Calculated properties

Cl3KPb (Cmcm); r2SCAN+rVV10; per-atom electron population of the occupied K(3p) states 6.0; occupied K 3p band centre relative to the VBM -12.05 eV; per-atom electron population of the occupied Pb(6s) states 2.0; occupied Pb 6s band centre relative to the VBM -5.99 eV; per-atom electron population of the occupied Pb(6p) states 1.3; per-atom electron population of the occupied Cl(3p) states 5.6
Li4PaPu3S8 (R-3m); HSE06; calculated bandgap Eg for a single spin orientation 3.58 eV
BiSbTi (Ima2); r2SCAN; principal component of the electric field gradient at the titanium site -2.70 ×10²¹ V/m²; Ti quadrupolar asymmetry parameter ηQ 0.02; abs(CQ) for Ti 16.2 MHz; highest zero-field quadrupole resonance frequency of the Ti nuclei 3.46 MHz; principal component of the electric field gradient at the bismuth site -52.1 ×10²¹ V/m²; Bi quadrupolar asymmetry parameter ηQ 0.25
Br3PdTl (C2/c); r2SCAN+rVV10; per-atom electron population of the occupied Tl(6s) states 2.0; occupied Tl 6s band centre relative to the VBM -3.98 eV; per-atom electron population of the occupied Tl(6p) states 0.8; per-atom electron population of the occupied Pd(4d) states 8.9; occupied Pd 4d band centre relative to the VBM -2.01 eV; per-atom electron population of the occupied Br(4p) states 5.3
ordered Ba0.5Ca0.5CuGa (P-3m1); r2SCAN; E_form -0.29 eV/atom
InNTiZr2 (P4/mmm); r2SCAN; reflectance at a wavelength of 450 nm 57 %; reflectance at a wavelength of 550 nm 51 %; reflectance at a wavelength of 633 nm 51 %; reflectance at a wavelength of 650 nm 51 %
In2La5Se2 (Cmce); r2SCAN+rVV10; free-carrier plasma frequency 1.87 eV; r.m.s. Fermi speed 2.20 ×10⁵ m/s; interconnect figure of merit ρλ 33.8 ×10⁻¹⁶ Ω m²; minimum unscreened plasma frequency 1.76 eV; maximum plasma frequency 2.01 eV; ρ × λ (best axis) 29.9 ×10⁻¹⁶ Ω m²
GePt9Sn2 (P4/mmm); r2SCAN; ρλ along the worst axis 34.4 ×10⁻¹⁶ Ω m²
ZrO2 (P42/nmc); r2SCAN; ΔE(VB1–VB2) 0.00 eV
Al9Fe3Mg (C2/m); r2SCAN; Fe–Al nearest-neighbor distance 2.48 angstrom; Mg–Al nearest-neighbor distance 3.02 angstrom
As4HfNiPd3Ti2 (Pm); r2SCAN; per-atom electron population of the occupied Pd(4d) states 9.1; mean energy of the filled palladium 4d states measured from the Fermi level -3.96 eV; per-atom electron population of the occupied As(4s) states 1.6; mean energy of the filled arsenic 4s states measured from the Fermi level -12.16 eV; per-atom electron population of the occupied As(4p) states 3.8; mean energy of the filled arsenic 4p states measured from the Fermi level -4.30 eV
Pd5AgAs (P4/mmm); r2SCAN; reflectance at a wavelength of 450 nm 53 %; reflectance at a wavelength of 550 nm 55 %; reflectance at a wavelength of 633 nm 54 %; reflectance at a wavelength of 650 nm 54 %
Ba3RhZn (Pmmn); r2SCAN+rVV10; per-atom electron population of the occupied Ba(5p) states 6.0; mean energy of the filled barium 5p states measured from the Fermi level -14.18 eV; per-atom electron population of the occupied Rh(4d) states 9.0; mean energy of the filled rhodium 4d states measured from the Fermi level -1.88 eV; per-atom electron population of the occupied Zn(3d) states 10; mean energy of the filled zinc 3d states measured from the Fermi level -7.27 eV
O7ReTb3 (Amm2); r2SCAN; me* 22.00 mₑ
Au4In3MgSr2 (P-4m2); r2SCAN; Fermi-level density of states 0.54 per eV per atom
C17H13BrN4O2 (P-1); r2SCAN+rVV10 shifted to the HSE06 gap; direct-transition absorption onset at α = 1 × 10⁴ cm⁻¹ 3.36 eV; calculated absorption onset relative to the band gap 0.01 eV; direct-transition absorption onset at α = 10 × 10⁴ cm⁻¹ 3.43 eV; 589 nm absorption coefficient due to k-conserving transitions 0.00 per μm; limiting efficiency of a 0.5-micrometre-thick solar cell based on the direct absorption spectrum 1.8 %